When AgGdMg (space group P6̄2m, No. 189) is calculated with HSE06 hybrid DFT (remark: not the ground state), the calculated band gap is 0.00 eV.
We ran PET-OMat-S (machine-learned potential) on Sc4LiAg3Se8 (space group I-4) and found that its volume is 21.9 Å³ per atom.
We ran rVV10 on an isolated sheet of CoSb₂O₃Br₂ (space group P1̄, No. 2) (1L nanosheet) (remark: not the ground state; doubtful) and found that its electron effective mass is 3.25 electron masses.
We ran r2SCAN meta-GGA on the (11-20) surface of Sc2SiSe (space group R-3m) (11.3 Å film) and found that its work function is 4.05 eV.
When NiAsS (space group Pca21) is calculated with HSE06 hybrid DFT (remark: doubtful: it includes the strain energy of another functional's geometry), the formation energy is -0.35 eV per atom.
When a neutral Ga antisite on the In site (next to 3 As and 1 P) in Ga₄In₃PAs₆ (space group P1, No. 1) (relative to the pure elements, supercell of 28 atoms) is calculated with r²SCAN+rVV10, the formation energy is -0.19 eV.
We ran DFT-LDA on the Al₄Cu₃ (112̄0) surface (space group R3̄m, No. 166) (7.0 Å thick layer) and found that its work function is 4.53 eV.
We ran DFT (PBEsol) on the OsHfAs (101̄0) surface (space group P6̄2m, No. 189) (22.5 Å thick layer) (remark: doubtful: the cells may differ in a second way, such as a distortion that only some of them made, so their differences needn't come from the stated change) and found that its surface energy is 2.27 J/m².
We ran HSE06 hybrid DFT on the MgRb₂Cl₂Br₂ (100) surface (space group I4/mmm, No. 139) (10.0 Å thick layer) and found that its mean distance to the nearest neighbour is 2.782 Å, its distance between the film's outermost nuclei is 7.845 Å and its shortest distance between two atoms is 2.447 Å.
When galena (lead(II) sulfide) is calculated with MS1, the calculated widest gap near the Fermi level is 0.646 eV and the calculated gap between filled and empty levels is 0.646 eV. In experiments on it, the band gap is 0.41 eV (cubic, 298 K).
We ran HSE06 hybrid DFT on the Cu₃TiO₄ (010) surface (space group Cm, No. 8) (5.9 Å thick layer) (remark: doubtful: it includes the strain energy of another functional's geometry) and found that its surface energy is 0.35 J/m².
When Sn₂AuLa₅ (space group Pbam, No. 55) is calculated with BEEF-vdW, the density of states within about 0.4 eV of the Fermi level is 1.134 states/eV per atom.
When BiGaSnTe (space group R3m) is calculated with rVV10, the volume is 35.5 Å³ per atom.
When a neutral Ni antisite on the Fe site (next to 3 Co, 4 Fe and 1 Ni) in NiCoFe₆ (space group R3̄m, No. 166) (supercell of 32 atoms) is calculated with OFR2, the density of states within about 0.4 eV of the Fermi level is 0.764 states/eV per atom, the spin polarisation near the Fermi level is -47.42 %, the net spin moment of the cell is 71.02 μB and the largest spin moment on one atom is 2.755 μB.
We ran HSE06 hybrid DFT on In₃NPSb (space group Cm, No. 8) and found that its calculated band gap is 0.00 eV.
We ran DFT (PBEsol) on the CuNi₃Co₂ (0001) surface (space group P3̄m1, No. 164) (12.1 Å thick layer) and found that its density of states within about 0.2 eV of the Fermi level is 1.230 states/eV per atom, its spin polarisation near the Fermi level is -74.91 % and its largest spin moment on one atom is 1.716 μB.